monoclinic NbSi4C5 [Cm], P-on-C substitution (P_C) (next to 4 Si), 1/25 substitution | DFT-PBEsol | density of states N(E) averaged over approximately E_F ± 0.4 eV 0.233 states/eV per atom
wurtzite gallium antimonide, (10-10) surface plane, 11.4 Å thick film | DFT-r2SCAN | ionisation energy 4.66 eV [experiment: GaSb (F-43m): ionisation energy = 4.8 eV (photoemission threshold)]
orthorhombic SnGeO4 [Cmmm], neutral missing Ge atom (V_Ge), relative to the pure elements, supercell of 24 atoms | DFT-PBEsol | E_form 11.65 eV
monoclinic InAl6 [C2/m], (100) surface plane, 9.4 Å thick film | DFT-PBEsol | specific surface energy 0.92 J/m^2
Sn4S5Te2Se [Cm] | DFT-r2SCAN | mean bond length at the Se site for 3-fold coordination 2.740 Å | mean bond length at the Te site for 3-fold coordination 2.906 Å
zinc-blende aluminum arsenide, (110) surface plane, 8.1 Å thick film | DFT-r2SCAN | electron affinity 4.16 eV [experiment: AlAs (F-43m): electron affinity = 3.5 eV (300 K)]
Pd2Si [P31m], neutral Si vacancy (site 2 of 2), 27-atom cell, Si-rich | PET-MAD-S 1.6 (machine-learned potential) | E_form 2.24 eV
monoclinic GaAl5As6 [Cm], Si-on-As substitution (Si_As) (site 2 of 6), 1/18 substitution | DFT-PBE (remark: doubtful) | net spin magnetisation per cell 0.040 μ_B | maximum spin magnetic moment on a single atom 0.004 μ_B
W, (111) film, about 7 Å thick, with Ta for the outermost W | r2SCAN+rVV10 | work function Φ 3.73 eV
CaMg2Sb2 [P-3m1], (10-11) surface, 10.6 Å film | rSCAN (remark: doubtful: it includes the strain energy of another functional's geometry) | specific surface energy 0.79 J/m^2
rhombohedral B4C [R-3m], neutral B vacancy (next to 5 B and 1 C), 30-atom cell, C-rich | DFT-PBEsol | E_form 4.43 eV
tetragonal AgCuO [P4322], (100) surface plane, 4.4 Å thick film | HSEsol | ionisation energy 6.24 eV
Ti2AlSi2Ge [C2] | DFT-r2SCAN | atomic volume 15.0 Å³ per atom
monoclinic YSc6N7 [C2/m] | DFT (LDA) | calculated energy separation between the highest filled and lowest empty states 0.000 eV
orthorhombic Ga2Al3Sb5 [Imm2], (100) surface plane, 4.4 Å thick film | SCAN | ionisation energy 5.19 eV
β-silicon nitride [P63/m], (0001) surface plane, 4.4 Å thick film | DFT (LDA) (remark: doubtful: it includes the strain energy of another functional's geometry) | specific surface energy 3.39 J/m^2 [experiment: Si3N4 (phase not stated): mean surface energy = 1.8 J/m² (powder, clean, not oxidised)]
monoclinic W2Mo3S3Se7 [Cm], nanosheet, 1-layer-thick film | optB88-vdW (remark: doubtful) | ionisation energy 5.66 eV
Au [Fm-3m], (110) surface, 4.3 Å film | r2SCAN+SOC | work function Φ 5.11 eV [experiment: work function = 5.2 eV (fcc, single crystal, (110) face)]
cubic Al4As3P [P-43m] | MACE-MPA-0+D3(BJ) (machine-learned potential) | Hill-averaged shear modulus G_H 37.41 GPa | E_VRH 98.98 GPa | maximum zone-centre vibrational frequency of the computational cell 385.0 cm-1 | ΔH_mix relative to AlP (F-43m) and AlAs (F-43m) 5.061 meV per atom | Poisson's ratio from the Hill-averaged bulk and shear moduli 0.323 | Vickers hardness (empirical model) 5.649 GPa
TiVSiGe [Cm] | DFT-PBEsol | mean bond length at the Ge site for 12-fold coordination 2.734 Å | mean bond length at the Si site for 12-fold coordination 2.728 Å
HfTiN2 [Pmmn], (010) surface, 8.8 Å film | DFT-PBE | mean nearest-neighbour (NN) spacing 2.121 Å | film thickness measured between the outermost atomic centers 6.708 Å | smallest interatomic separation 2.036 Å
Hg2SSe [P-4m2], neutral Se vacancy, 32-atom cell, from the pure elements | DFT-PBEsol | E_form 1.59 eV
Li4Mg [C2/m], (100) surface, 6.8 Å film | DFT (LDA) | density of states N(E) averaged over approximately E_F ± 0.2 eV 0.533 states/eV per atom
zirconium nitride bromide, nanosheet | DFT-PBEsol | electron affinity 4.62 eV
WN [P63/mmc], (10-10) surface, 7.3 Å film | DFT-PBEsol | density of states N(E) averaged over approximately E_F ± 0.2 eV 0.439 states/eV per atom
trigonal AuCuSnBi [P3m1] | DFT-PBE | density of states N(E) averaged over approximately E_F ± 0.4 eV 0.389 states/eV per atom
Cu2NI [C2] | DFT-PBEsol | E_f 0.28 eV/atom
orthorhombic yttrium nickel borocarbide [Fmmm] | DFT-PBEsol | atomic volume 10.6 Å³ per atom
hafnium disilicide, thin film exposing the (110) face, film thickness ~11 Å | DFT-PBE | work function Φ 3.21 eV
InTe [P63/mmc], sheet, 1 layer | r2SCAN+D3(BJ) | E_f -0.39 eV/atom
Zr3SeS5, nanosheet | DFT-PBEsol | mean nearest-neighbour (NN) spacing 2.560 Å | vertical height h between the lowest and highest atoms 3.069 Å | a-axis lattice constant 6.313 Å | mean bond length at the Zr site for 6-fold coordination 2.568 Å
4H-gallium selenide, nanosheet, 2 ML | PBE+D3(BJ) | electron affinity 3.99 eV [experiment: GaSe (phase not stated): electron affinity = 3.35 eV]